Within r2SCAN+rVV10, monoclinic mercury gallium iodide Hg3Ga4I4 (C2/m, no. 12) is found to have an average Bader volume per Hg atom of 34.2 Å^3, an average Bader volume per Ga atom of 22.4 Å^3 and an average Bader volume per I atom of 42.5 Å^3.
rhombohedral gallium bismuth arsenide Ga4Bi3As (R3m, no. 160) was studied in r2SCAN+rVV10, where its ρλ product along the least favorable axis equals 888 ×10⁻¹⁶ Ω m².